First-principles data

At the DFT-HSE06 level, Ca_Hf–Sn_Hf in m-HfO₂ (charge -1, spin 1/2, about C1 symmetry, nucleus: Hf with 7 O at 2.04 to 2.21 Å, 3.14 Å from the atom with the most spin) (remark: this charge is never the stable one; the isotropic part lacks core polarization) shows a Hf-177 isotropic HFCC of -8.78 MHz and a dipolar ¹⁷⁷Hf hyperfine coupling constant T (A∥ = a_iso + 2T) of -0.43 MHz.